Calculated properties

compound, space group, case, method, E_form [eV atom⁻¹]
Ge2NiPdPt2Si2, Pm, 2/2 superlattice, PBEsol, -0.57